Calculated properties

Within r²SCAN+rVV10, the band of the bend of OH bonded to Si (the 2nd highest in wavenumber of 3 such; one mode per cell) at the reacting site after the step O-H* + SiMe2(NMe2)2 → O-SiMe2(NMe2)* + HNMe2 on hydroxylated α-cristobalite SiO2(101) (single silanols, 4.9 OH/nm²) (slab model with a cell area of 1.6 nm²) (remark: not checked against measurements; the product may have lower forms) is found to have an integrated IR absorption intensity per cell, polarised along the surface normal of 5.7 km/mol.
Within GGA-PBEsol, the band of the Hf-O stretch of O bonded to Hf and Si (mixed with the motion of the slab's own bonds; Si-O stretch of O bonded to Hf and Si; one mode per cell) at the reacting site after the step O-H* + HfCl4 → O-HfCl3* + HCl on silicon (100)-(2×1) surface with one OH group and one hydrogen atom per dimer and the groups lined up on one side of the row (slab model with a cell area of 1.2 nm²) (remark: not checked against measurements; the product may have lower forms; less sure, as it couples to atoms that were held; rough, from few k-points) is found to have an in-plane IR intensity per cell (x + y) of 29 km/mol.